Calculated properties

chlorine-doped cubic-phase SrTiO3 (Pm-3m) (Cl on 1.23% of O sites, 6.2×10²⁰ Cl atoms per cm³), periodic array of neutral dopants, at the undoped r2SCAN lattice, site symmetry 4/mmm; r²SCAN (remark: not checked against measurements; forms that distort the whole host were lower); mean nearest-neighbor distance of Cl 2.255 Å; displacement of Cl from the lattice site 0.00 Å; mean nearest-neighbor distance of the replaced atom in the undoped host 1.953 Å
wurtzite-phase CdSe (P6_3mc) with an Cl concentration of 4.9×10²⁰ cm⁻³ (2.78% of the Se sites), periodic supercell, dopant charge state q = 0, undoped r2SCAN+rVV10 cell parameters, site point group 3m; r²SCAN (remark: not checked against measurements); mean nearest-neighbor distance of Cl 2.790 Å; shortest nearest-neighbor distance of Cl 2.789 Å; longest nearest-neighbor distance of Cl 2.794 Å; displacement of Cl from the lattice site 0.00 Å; mean nearest-neighbor distance of the replaced atom in the undoped host 2.642 Å